Computed values

compound, space group, case, method, remark, result, expt.
Cd2P3Cl, C2/c, -, DFT (r2SCAN), -, spontaneous polarisation 0.0 μC/cm², -
LaNi2AsN, Cmcm, -, DFT (r2SCAN), -, plasma energy ħω_p 3.2 eV; Fermi velocity v_F (rms) 0.28 ×10⁶ m/s; logarithmic average phonon frequency ω_log 21 meV; ħω̄_2 27 meV; λ⟨ω²⟩ 240 meV²; energy below which phonons contribute 50% of the EPC constant λ 20 meV, -
F₃OSb, P-1, -, r²SCAN and r²SCAN+rVV10, -, high-frequency dielectric constant 2.30; phonon contribution to the static permittivity 3.24; optical refractive index 1.52; refractive index anisotropy (Δn) 0.106; sub-bandgap reflectance 0.042; electronic contribution to the polarizability 5.52 Å³ per formula unit, -
MgO₁₂V₅, P1, calculated at 300 K, r²SCAN+U, -, "a-axis lattice thermal conductivity 2.8 W m⁻¹ K⁻¹; lattice contribution to the b-axis thermal conductivity 1.9 W m⁻¹ K⁻¹; κ_L,c 2.0 W m⁻¹ K⁻¹", -
Ca2V2O7, P-1, holes, r²SCAN + spin-orbit coupling, "The holes are so heavy that they may hop rather than move in bands, which the calculation assumes", peak thermoelectric power factor per relaxation time at 300 K 4.9 ×10¹⁰ W/(m K² s); peak thermoelectric power factor per relaxation time at 600 K 6.3 ×10¹⁰ W/(m K² s); peak thermoelectric power factor per relaxation time at 900 K 7.1 ×10¹⁰ W/(m K² s), -
AgBiS₈Y₄, R3m, -, DFT (r2SCAN), -, powder SHG coefficient 7.17 pm/V; d_max for E(2ω) ∥ E(ω) 10.8 pm/V; Miller coefficient 0.058 pm/V, -
hcp Hf, P63/mmc, -, DFT (r2SCAN), -, dimensionless electron–phonon coupling (EPC) strength λ 0.40; Σλ_ν/λ for the three lowest phonon branches (ν = 1–3) 61 %; critical temperature for superconductivity 0.19 K; anisotropic superconducting transition temperature 0.21 K; superconducting transition temperature from the McMillan formula 0.22 K; critical temperature T_c estimated with the Allen–Dynes equation 0.22 K, "electron–phonon coupling constant = 0.34 (empirical, from tunnelling, Tc and specific heat), superconducting temperature = 0.13 K (hexagonal)"
Ba2CaC6O6N6, R-3, electrons, r²SCAN + spin-orbit coupling, -, Seebeck coefficient at 900 K and a carrier concentration of 1e+18 cm⁻³ -829 uV/K; Seebeck coefficient at 900 K and a carrier concentration of 1e+19 cm⁻³ -630 uV/K; Seebeck coefficient at 900 K and a carrier concentration of 1e+20 cm⁻³ -432 uV/K; Seebeck coefficient at 900 K and a carrier concentration of 1e+21 cm⁻³ -233 uV/K, -